We ran hybrid DFT (HSE06) on the (100) surface of LaNi2Si2 (P4/nmm) (4.0 Å film) and found that its DOS within ~0.2 eV of E_F is 0.356 states/eV per atom.